Computed values

| Compound | Symmetry | Functional | Result |
|---|---|---|---|
| tetragonal CsAgSe | I4/mmm | HSE06 | ΔE<sub>f</sub> -0.80 eV atom⁻¹ |
| tetragonal strontium iodide (SrI<sub>2</sub>) | P4<sub>2</sub>/m | r2SCAN+rVV10 | calculated direct gap E<sub>g</sub>^dir 4.60 eV |
| tetragonal KLiMnSe<sub>2</sub> | I-4m2 | r2SCAN | r2SCAN saturation magnetization μ_0M_s 0.00 T |
| KY2FeS5 | P3m1 | r2SCAN, by a search for non-collinear orders | net moment μ<sub>net</sub> with unconstrained spin directions 0.00 μB per formula unit |
| NaBa2CuThSe5 | Cm | r2SCAN+rVV10 | density ρ 5.80 g/cm^3; cohesive energy of the solid 4.76 eV atom⁻¹ |
| Ni7O8 | P4/mmm | r2SCAN+U | density ρ 6.29 g/cm^3; DOS at the Fermi level 0.14 per eV per atom |
| trigonal bismuth tellurochloride (BiTeCl) | P3m1 | r2SCAN+D4 | net spin moment 0.00 μ_B/atom |
| YBeAl | P63/mmc | r2SCAN | density ρ 3.62 g/cm^3; formation energy ΔE<sub>cp</sub> relative to the most competing phases 90 meV per atom; cohesive energy of the solid 4.13 eV atom⁻¹; DOS at the Fermi level 0.57 per eV per atom |